Relaxed structures from a DFT study of Si on Sb's site at the Sb core of the 30° Shockley partial in GaSb (F-43m)

They can include metastable forms and reference structures, such as a clean host or a free molecule. Learned potentials proposed many of the starting structures, and made any amorphous part.

The defect in the dipole's cell (Ga288Sb287Si, charge +1), relaxed in r2SCAN:
576
Lattice="23.1983 -21.2788 1.0439 21.9976 21.2788 -0.9209 0 0 17.3492" pbc="T T T"
Sb 13.514 10.175 -0.387
Ga 16.038 11.048 -0.25
Ga 31.075 11.075 -0.314
Sb 18.597 6.633 -0.198
Sb 26.127 6.626 -0.166
Ga 21.106 7.508 -0.165
Ga 28.623 7.507 -0.222
Sb 21.081 10.166 -0.181
Sb 28.592 10.161 -0.23
Ga 23.588 11.046 -0.177
Sb 16.069 13.715 -0.22
Ga 26.093 14.591 -0.171
Sb 23.703 3.085 -0.077
Ga 18.658 3.977 -0.124
Ga 26.198 3.971 -0.104
Sb 23.593 13.704 -0.139
Ga 18.591 14.593 -0.15
Sb 26.126 17.246 -0.091
Sb 18.662 17.254 -0.057
Ga 21.184 18.153 -0.035
Sb 21.332 -0.45 0.077
Ga 16.431 0.44 0.077
Ga 23.823 0.429 0.055
Sb 13.989 -0.478 0.199
Ga 14.023 -3.138 0.304
Ga 29.068 -3.097 0.268
Sb 31.694 -7.504 0.436
Sb 34.229 -3.879 0.436
Ga 11.609 -6.799 0.511
Ga 34.212 -6.567 0.537
Sb 11.615 -4.19 0.543
Sb 9.082 -7.573 0.638
Ga 6.613 -3.12 0.769
Ga 36.774 -3.04 0.93
Sb 6.681 -0.453 0.956
Ga 4.247 0.473 1.054
Sb 44.605 -0.458 1.182
Ga 42.127 0.445 1.253
Sb 4.58 3.117 1.307
Sb 36.939 -0.395 1.416
Ga 7.144 3.97 1.389
Sb 7.188 6.637 1.486
Ga 37.32 4.056 1.626
Sb 37.357 6.695 1.666
Ga 9.72 7.498 1.695
Sb 12.333 2.985 1.831
Sb 34.835 3.217 1.831
Ga 32.362 7.569 1.801
Sb 32.341 10.207 1.826
Ga 12.256 11.094 1.754
Ga 14.828 3.945 1.947
Sb 14.797 6.614 1.862
Sb 29.886 6.637 1.937
Sb 17.304 10.167 1.932
Ga 27.342 11.049 1.946
Si 10.364 -0.692 1.968
Ga 29.948 3.98 2.008
Sb 22.369 6.626 2.013
Ga 17.312 7.503 1.954
Ga 24.871 7.507 2.003
Sb 24.843 10.164 1.988
Ga 19.818 11.047 1.984
Sb 19.838 13.709 2.023
Sb 27.343 13.703 1.977
Ga 22.348 14.594 2.038
Sb 32.522 -0.438 2.133
Sb 19.934 3.09 2.068
Sb 27.462 3.089 2.067
Ga 22.436 3.969 2.079
Sb 22.407 17.254 2.13
Ga 24.915 18.151 2.103
Sb 25.128 -0.454 2.214
Ga 20.087 0.439 2.248
Ga 27.622 0.433 2.171
Ga 22.772 -17.268 2.348
Sb 17.6 -0.45 2.298
Ga 12.509 0.328 2.257
Sb 20.268 -18.167 2.387
Sb 22.84 -14.611 2.437
Ga 25.353 -13.728 2.445
Ga 22.833 -6.642 2.445
Sb 22.769 -3.986 2.374
Ga 17.742 -3.106 2.401
Ga 25.273 -3.108 2.378
Ga 17.852 -13.708 2.501
Sb 17.856 -11.057 2.527
Sb 25.375 -11.068 2.479
Ga 20.355 -10.177 2.479
Ga 27.891 -10.189 2.524
Sb 20.33 -7.522 2.462
Sb 27.881 -7.528 2.497
Ga 15.311 -6.653 2.541
Sb 15.26 -4.001 2.487
Sb 30.354 -3.98 2.48
Ga 32.864 -3.055 2.533
Ga 30.396 -6.641 2.579
Ga 10.334 -3.038 2.579
Sb 32.942 -11.1 2.687
Ga 12.85 -10.213 2.666
Sb 12.832 -7.573 2.697
Sb 35.477 -7.504 2.741
Ga 34.812 0.704 2.669
Ga 7.838 -6.68 2.819
Sb 7.883 -4.04 2.871
Ga 8.351 0.356 2.924
Ga 38.009 -6.657 2.981
Sb 38.067 -3.994 3.073
Ga 40.614 -3.129 3.162
Sb 3.059 -0.46 3.217
Ga 0.587 0.454 3.288
Sb 40.893 -0.473 3.405
Ga 38.423 0.393 3.517
Sb 8.45 3.011 3.526
Sb 38.542 3.085 3.74
Ga 10.988 3.881 3.906
Sb 10.998 6.572 3.893
Ga 36.114 7.562 3.854
Sb 13.517 10.177 3.95
Ga 33.629 4.171 3.991
Sb 33.591 6.778 3.983
Ga 13.512 7.497 4.003
Ga 31.093 11.064 4.019
Sb 18.589 6.626 4.139
Ga 28.633 7.52 4.11
Sb 28.597 10.172 4.104
Ga 16.036 11.058 4.088
Sb 16.059 13.726 4.122
Sb 16.135 3.083 4.158
Sb 31.21 3.091 4.161
Ga 18.649 3.967 4.215
Ga 26.201 3.97 4.231
Sb 26.138 6.627 4.168
Ga 21.1 7.506 4.172
Sb 21.083 10.166 4.155
Ga 23.59 11.05 4.159
Sb 23.607 13.711 4.194
Ga 18.582 14.595 4.194
Ga 26.111 14.602 4.161
Sb 26.174 17.262 4.239
Ga 31.279 0.409 4.313
Sb 23.708 3.087 4.257
Sb 18.642 17.256 4.294
Ga 21.161 18.151 4.309
Sb 21.388 -0.45 4.401
Sb 28.807 -0.455 4.395
Ga 16.252 0.435 4.423
Ga 23.875 0.434 4.377
Sb 24.007 -18.161 4.513
Ga 26.532 -17.266 4.523
Ga 21.506 -3.105 4.534
Sb 13.748 -0.476 4.511
Ga 19.025 -17.272 4.571
Sb 26.604 -14.607 4.618
Ga 21.589 -13.725 4.612
Sb 21.604 -11.066 4.646
Ga 24.111 -10.185 4.643
Sb 24.092 -7.526 4.624
Ga 19.076 -6.645 4.633
Sb 19.014 -3.991 4.566
Sb 26.545 -3.994 4.571
Ga 29.053 -3.101 4.612
Sb 19.089 -14.614 4.652
Ga 29.13 -13.73 4.683
Sb 29.162 -11.063 4.706
Ga 16.606 -10.179 4.706
Sb 16.581 -7.53 4.694
Ga 26.603 -6.652 4.651
Ga 13.987 -3.118 4.651
Sb 14.119 -11.083 4.8
Ga 31.686 -10.18 4.829
Sb 31.7 -7.502 4.772
Ga 11.537 -6.614 4.836
Sb 11.487 -3.945 4.81
Sb 34.249 -3.881 4.77
Ga 34.221 -6.568 4.871
Sb 9.071 -7.567 4.97
Ga 6.687 -3.123 5.076
Sb 6.977 -0.46 5.138
Ga 36.818 -3.083 5.246
Ga 34.899 0.699 5.183
Ga 4.466 0.447 5.315
Sb 44.516 -0.459 5.554
Ga 42.036 0.448 5.641
Sb 4.61 3.107 5.628
Sb 37.184 -0.465 5.7
Ga 7.16 3.964 5.675
Sb 7.199 6.633 5.802
Ga 37.346 4.061 5.922
Sb 37.367 6.699 6.001
Ga 9.727 7.495 6.021
Sb 34.876 3.197 6.082
Ga 12.256 11.095 6.091
Sb 12.313 3.021 6.18
Sb 14.794 6.615 6.204
Ga 32.355 7.578 6.185
Sb 32.339 10.215 6.183
Ga 14.834 3.945 6.292
Ga 29.939 3.986 6.307
Sb 22.37 6.625 6.346
Sb 29.879 6.642 6.275
Ga 17.312 7.502 6.292
Ga 24.872 7.503 6.335
Sb 17.305 10.166 6.265
Sb 24.839 10.158 6.324
Ga 19.821 11.044 6.32
Ga 27.338 11.036 6.284
Sb 27.327 13.688 6.321
Sb 32.746 -0.381 6.415
Sb 19.938 3.09 6.401
Sb 27.455 3.089 6.408
Ga 22.439 3.968 6.414
Sb 19.845 13.706 6.355
Ga 22.355 14.595 6.369
Ga 24.928 18.159 6.42
Ga 20.106 0.438 6.539
Sb 22.419 17.255 6.454
Sb 17.623 -0.454 6.555
Sb 25.093 -0.456 6.581
Ga 27.573 0.433 6.554
Sb 20.253 -18.165 6.73
Ga 22.761 -17.266 6.69
Sb 22.765 -3.988 6.718
Ga 17.746 -3.107 6.721
Ga 25.268 -3.11 6.72
Sb 22.834 -14.609 6.776
Ga 17.859 -13.704 6.833
Ga 25.346 -13.719 6.784
Sb 25.376 -11.06 6.816
Ga 20.356 -10.176 6.82
Sb 20.328 -7.521 6.806
Sb 27.891 -7.517 6.834
Ga 22.83 -6.644 6.788
Sb 15.266 -4.01 6.799
Sb 30.378 -3.958 6.812
Ga 12.572 0.411 6.752
Sb 17.857 -11.054 6.868
Ga 27.894 -10.18 6.863
Sb 12.828 -7.566 6.948
Ga 15.316 -6.661 6.864
Ga 30.41 -6.625 6.912
Ga 32.894 -3.018 6.855
Sb 32.945 -11.102 7.023
Ga 12.847 -10.209 6.962
Sb 35.473 -7.503 7.082
Ga 10.318 -3.257 7.119
Ga 7.821 -6.712 7.162
Sb 7.821 -4.073 7.243
Ga 38.001 -6.653 7.332
Sb 38.047 -3.988 7.441
Ga 40.589 -3.117 7.514
Sb 3.133 -0.449 7.461
Ga 7.939 0.469 7.466
Ga 0.652 0.454 7.558
Sb 10.294 -0.668 7.747
Sb 40.77 -0.452 7.803
Sb 8.398 3.081 7.882
Ga 38.281 0.482 7.954
Sb 38.513 3.142 8.092
Sb 10.984 6.576 8.235
Ga 36.11 7.572 8.186
Ga 10.979 3.888 8.27
Ga 33.645 4.01 8.303
Sb 33.626 6.667 8.308
Ga 13.506 7.498 8.343
Sb 13.515 10.177 8.287
Sb 28.59 10.159 8.444
Ga 16.039 11.05 8.424
Ga 31.074 11.071 8.359
Sb 16.161 3.085 8.496
Sb 31.177 3.12 8.487
Ga 18.663 3.979 8.55
Sb 18.599 6.636 8.476
Sb 26.126 6.625 8.508
Ga 21.109 7.509 8.509
Ga 28.622 7.506 8.452
Sb 21.083 10.167 8.493
Ga 23.589 11.047 8.497
Sb 16.07 13.716 8.454
Sb 23.593 13.706 8.535
Ga 18.592 14.594 8.524
Ga 26.094 14.591 8.501
Ga 31.406 0.477 8.559
Sb 23.702 3.084 8.597
Ga 26.197 3.97 8.57
Sb 26.125 17.248 8.581
Sb 18.663 17.255 8.617
Ga 21.186 18.154 8.638
Sb 21.328 -0.45 8.75
Sb 28.912 -0.446 8.693
Ga 16.453 0.445 8.738
Ga 23.82 0.429 8.729
Sb 24.02 -18.162 8.839
Ga 26.543 -17.268 8.844
Sb 14.01 -0.481 8.829
Ga 19.02 -17.268 8.917
Sb 26.609 -14.609 8.945
Sb 18.996 -3.986 8.904
Sb 26.556 -3.985 8.905
Ga 21.492 -3.104 8.872
Ga 29.068 -3.097 8.943
Sb 19.084 -14.61 8.993
Ga 21.586 -13.724 8.953
Ga 29.137 -13.742 9.008
Sb 21.608 -11.065 8.984
Sb 29.163 -11.072 9.04
Ga 16.594 -10.183 9.045
Ga 24.115 -10.182 8.982
Sb 16.563 -7.53 9.035
Sb 24.1 -7.523 8.961
Ga 19.059 -6.642 8.972
Ga 26.612 -6.644 8.986
Ga 14.034 -3.143 8.981
Sb 14.093 -11.056 9.135
Sb 31.694 -7.504 9.111
Sb 34.229 -3.88 9.111
Ga 31.686 -10.184 9.164
Ga 11.611 -6.82 9.175
Ga 34.212 -6.567 9.212
Sb 11.623 -4.208 9.178
Sb 9.077 -7.576 9.308
Ga 6.615 -3.128 9.433
Ga 36.774 -3.04 9.604
Sb 6.66 -0.45 9.591
Ga 4.223 0.478 9.715
Sb 44.61 -0.458 9.852
Ga 42.131 0.445 9.925
Sb 4.573 3.12 9.979
Ga 7.131 3.985 10.044
Sb 36.939 -0.395 10.092
Sb 7.184 6.647 10.154
Ga 37.319 4.058 10.3
Sb 37.356 6.698 10.34
Ga 9.721 7.495 10.368
Ga 12.256 11.093 10.429
Sb 12.355 3.04 10.509
Sb 34.835 3.217 10.506
Sb 14.806 6.632 10.538
Ga 32.361 7.568 10.476
Sb 32.34 10.207 10.5
Ga 14.86 3.97 10.626
Sb 29.886 6.636 10.611
Ga 17.323 7.513 10.63
Sb 17.308 10.174 10.607
Ga 27.339 11.04 10.621
Sb 10.365 -0.673 10.674
Sb 19.934 3.09 10.743
Sb 27.461 3.089 10.742
Ga 29.948 3.98 10.682
Sb 22.368 6.625 10.688
Ga 24.87 7.504 10.678
Sb 24.839 10.16 10.663
Ga 19.822 11.051 10.659
Sb 19.84 13.712 10.698
Sb 27.332 13.692 10.653
Ga 22.35 14.596 10.713
Sb 32.523 -0.437 10.808
Ga 27.62 0.434 10.846
Ga 22.436 3.968 10.754
Sb 22.407 17.255 10.804
Ga 24.915 18.152 10.778
Sb 25.126 -0.454 10.889
Ga 20.085 0.439 10.923
Ga 22.773 -17.268 11.021
Sb 22.769 -3.986 11.048
Sb 17.596 -0.449 10.973
Ga 12.734 0.433 10.95
Sb 20.269 -18.167 11.06
Sb 22.841 -14.612 11.11
Ga 25.353 -13.728 11.118
Sb 20.33 -7.522 11.136
Ga 22.832 -6.642 11.12
Ga 17.748 -3.104 11.075
Ga 25.273 -3.108 11.053
Ga 17.852 -13.708 11.175
Sb 17.856 -11.058 11.202
Sb 25.375 -11.068 11.153
Ga 20.355 -10.177 11.154
Ga 27.891 -10.19 11.197
Sb 27.881 -7.529 11.171
Ga 15.311 -6.657 11.216
Sb 15.265 -4.003 11.163
Sb 30.354 -3.98 11.155
Ga 32.864 -3.055 11.208
Ga 12.849 -10.212 11.34
Ga 30.397 -6.641 11.253
Ga 10.341 -3.26 11.292
Ga 34.812 0.705 11.344
Sb 32.943 -11.101 11.362
Sb 12.829 -7.57 11.374
Sb 35.478 -7.504 11.415
Ga 7.828 -6.709 11.496
Sb 7.842 -4.067 11.553
Ga 38.009 -6.657 11.655
Sb 38.068 -3.994 11.748
Ga 8.112 0.451 11.662
Ga 40.615 -3.128 11.836
Sb 3.062 -0.458 11.892
Ga 0.588 0.453 11.962
Sb 40.896 -0.473 12.079
Ga 38.426 0.394 12.19
Sb 8.433 3.066 12.204
Sb 38.543 3.086 12.414
Ga 36.113 7.564 12.528
Ga 11.002 3.875 12.608
Sb 10.993 6.569 12.571
Sb 13.515 10.176 12.626
Ga 33.629 4.171 12.665
Sb 33.591 6.779 12.658
Ga 13.511 7.495 12.682
Ga 31.094 11.061 12.695
Sb 16.141 3.086 12.84
Sb 31.21 3.091 12.835
Sb 18.591 6.627 12.816
Sb 26.137 6.626 12.843
Ga 21.102 7.506 12.848
Ga 28.633 7.519 12.786
Sb 21.083 10.166 12.83
Sb 28.597 10.171 12.78
Ga 23.59 11.049 12.835
Ga 16.036 11.057 12.764
Sb 16.059 13.725 12.797
Ga 26.109 14.597 12.84
Sb 23.708 3.087 12.933
Ga 18.655 3.969 12.893
Ga 26.201 3.969 12.906
Sb 23.604 13.709 12.87
Ga 18.582 14.595 12.869
Sb 26.164 17.257 12.918
Ga 31.279 0.409 12.987
Sb 18.642 17.256 12.969
Ga 21.161 18.151 12.985
Sb 21.384 -0.45 13.078
Sb 28.807 -0.455 13.069
Ga 16.27 0.439 13.115
Ga 23.872 0.434 13.052
Sb 24.006 -18.161 13.187
Ga 19.026 -17.272 13.246
Ga 26.529 -17.264 13.199
Sb 19.015 -3.99 13.241
Sb 26.544 -3.995 13.245
Ga 21.507 -3.105 13.208
Sb 13.765 -0.471 13.248
Sb 19.089 -14.614 13.327
Sb 26.602 -14.606 13.293
Ga 21.59 -13.725 13.287
Sb 21.604 -11.066 13.32
Ga 24.112 -10.185 13.318
Sb 24.092 -7.527 13.298
Ga 26.604 -6.653 13.325
Ga 19.076 -6.645 13.307
Ga 14.001 -3.119 13.326
Ga 29.052 -3.101 13.287
Ga 29.127 -13.728 13.358
Sb 29.161 -11.062 13.381
Ga 16.606 -10.18 13.381
Sb 16.582 -7.531 13.37
Sb 31.7 -7.503 13.447
Sb 34.249 -3.882 13.444
Sb 14.118 -11.081 13.476
Ga 31.687 -10.181 13.504
Ga 11.544 -6.632 13.53
Ga 34.221 -6.568 13.546
Sb 11.511 -3.961 13.553
Sb 9.072 -7.57 13.65
Ga 6.679 -3.143 13.774
Ga 36.818 -3.083 13.921
Sb 6.935 -0.479 13.887
Ga 34.899 0.699 13.857
Ga 4.436 0.448 14.013
Sb 44.52 -0.459 14.23
Ga 42.039 0.447 14.316
Sb 4.602 3.108 14.307
Sb 37.185 -0.465 14.374
Ga 7.146 3.976 14.374
Sb 7.195 6.642 14.481
Ga 37.346 4.061 14.596
Sb 37.367 6.698 14.674
Ga 9.726 7.496 14.702
Sb 34.876 3.197 14.756
Ga 12.255 11.095 14.767
Sb 12.307 3.007 14.876
Sb 14.79 6.61 14.882
Ga 32.355 7.578 14.86
Sb 17.303 10.164 14.941
Sb 32.34 10.215 14.86
Ga 14.829 3.939 14.973
Ga 29.939 3.986 14.982
Sb 22.371 6.625 15.022
Sb 29.88 6.642 14.951
Ga 17.31 7.5 14.968
Ga 24.873 7.503 15.01
Sb 24.839 10.159 15
Ga 19.819 11.043 14.995
Ga 27.339 11.038 14.961
Sb 19.844 13.705 15.031
Sb 27.33 13.689 14.999
Ga 22.354 14.594 15.046
Sb 32.747 -0.381 15.089
Sb 19.939 3.09 15.079
Sb 27.455 3.089 15.083
Ga 22.44 3.969 15.09
Sb 22.417 17.254 15.13
Ga 24.925 18.158 15.103
Sb 17.624 -0.455 15.248
Ga 20.106 0.438 15.219
Ga 27.573 0.433 15.228
Sb 25.093 -0.457 15.255
Sb 20.253 -18.166 15.405
Ga 22.762 -17.266 15.366
Sb 22.765 -3.988 15.393
Ga 17.749 -3.109 15.398
Ga 25.268 -3.11 15.394
Sb 22.835 -14.609 15.451
Ga 17.859 -13.704 15.508
Ga 25.347 -13.72 15.461
Sb 17.857 -11.054 15.543
Sb 25.376 -11.06 15.491
Ga 20.356 -10.176 15.494
Ga 27.894 -10.182 15.54
Sb 20.328 -7.522 15.481
Sb 27.891 -7.518 15.509
Ga 15.318 -6.66 15.54
Ga 22.83 -6.644 15.462
Sb 15.27 -4.009 15.481
Sb 30.378 -3.958 15.486
Ga 32.894 -3.018 15.529
Ga 12.527 0.397 15.49
Ga 12.849 -10.21 15.643
Sb 12.833 -7.57 15.642
Ga 30.41 -6.625 15.587
Sb 32.944 -11.102 15.698
Sb 35.472 -7.503 15.757
Ga 7.824 -6.711 15.843
Ga 10.315 -3.217 15.847
Sb 7.829 -4.074 15.935
Ga 38.001 -6.654 16.007
Sb 38.047 -3.988 16.116
Ga 40.589 -3.117 16.189
Sb 3.126 -0.451 16.16
Ga 0.648 0.454 16.241
Ga 7.959 0.456 16.185
Sb 40.771 -0.453 16.477
Sb 10.288 -0.662 16.6
Ga 38.281 0.482 16.628
Sb 8.393 3.077 16.563
Sb 38.513 3.142 16.766
Sb 10.981 6.574 16.912
Ga 36.111 7.569 16.862
Ga 10.973 3.886 16.965
Ga 33.645 4.01 16.978
Sb 33.626 6.667 16.983
Ga 13.502 7.495 17.02
Ga 31.406 0.476 17.233
Sb 16.157 3.08 17.176
Sb 31.177 3.12 17.161
Sb 28.912 -0.446 17.367
Sb 24.019 -18.162 17.516
Ga 26.542 -17.268 17.528
Ga 21.492 -3.105 17.547
Ga 19.02 -17.268 17.592
Sb 26.609 -14.61 17.622
Ga 21.587 -13.724 17.628
Sb 24.1 -7.523 17.635
Ga 19.06 -6.642 17.646
Sb 18.998 -3.986 17.581
Sb 26.556 -3.985 17.58
Sb 19.084 -14.61 17.668
Ga 29.138 -13.743 17.693
Sb 21.608 -11.065 17.659
Sb 29.163 -11.073 17.718
Ga 16.594 -10.182 17.72
Ga 24.115 -10.182 17.657
Sb 16.564 -7.529 17.711
Ga 26.612 -6.645 17.661
Sb 14.095 -11.06 17.812
Ga 31.685 -10.183 17.839
